Task: estimate the r²SCAN+rVV10 result for BaLaAuSe3 (Cmcm).
Answer: bulk/shear modulus ratio 2.22, longitudinal sound velocity vL 3.33 km s⁻¹, transverse sound velocity 1.77 km s⁻¹, Debye-averaged speed of sound 1.98 km s⁻¹, Debye temperature 193 K and κ_min 0.41 W/mK

Task: estimate the r²SCAN result for BaAu2ZnSn (I-4m2) (remark: metallic, and in good metals electrons carry most of the heat).
Answer: bulk/shear modulus ratio 3.53, longitudinal sound velocity vL 3.06 km s⁻¹, transverse sound velocity 1.39 km s⁻¹, Debye-averaged speed of sound 1.56 km s⁻¹, Debye temperature 160 K and κ_min 0.38 W/mK

Q: What does r²SCAN give for TmCuSi (P63/mmc) (remark: metallic, and in good metals electrons carry most of the heat)?
A: The bulk/shear modulus ratio is 1.62, the longitudinal sound velocity vL is 4.87 km s⁻¹, the transverse sound velocity is 2.83 km s⁻¹, the Debye-averaged speed of sound is 3.14 km s⁻¹, the Debye temperature is 359 K and the κ_min is 0.86 W/mK.

Q: What does r²SCAN give for KYbP2O7 (P21/c, monoclinic)?
A: The bulk/shear modulus ratio is 1.50, the longitudinal sound velocity vL is 4.31 km s⁻¹, the transverse sound velocity is 2.56 km s⁻¹, the Debye-averaged speed of sound is 2.83 km s⁻¹, the Debye temperature is 340 K and the κ_min is 0.85 W/mK.